hexagonal La$_2$O$_3$, N-Sr pair ($\mathrm{N_{O}}$–$\mathrm{Sr_{La}}$), charge +3, spin 1/2, on the O site with 4 La at a mean 2.39 Å, about C1 symmetry, nucleus: Sr with 7 O at 2.42 to 2.86 Å and 1 N at 2.66 Å, part of the defect, 2.66 Å from the atom with the most spin / DD-PBE0 on HSE06 geometries (remark: the isotropic part lacks core polarization) / isotropic ⁸⁷Sr hyperfine coupling a: -3.37 MHz / axial ⁸⁷Sr hyperfine coupling b (A∥ = a + 2b): -0.46 MHz